Calculated properties

Calculations on MgZn₇S₅Se₃ (space group #156) with DFT (PBEsol) yield a calculated band gap of 1.48 eV. With SG4, we obtain for Rb₂Au₆SiGe (space group #160) a calculated band gap of 0.00 eV. Calculations on ScAgCuCd (space group #216) with HSE06 hybrid DFT yield a calculated band gap of 0.00 eV. Calculations on WRuCu2 (space group Ama2) with mTASK yield a calculated band gap of 0.00 eV.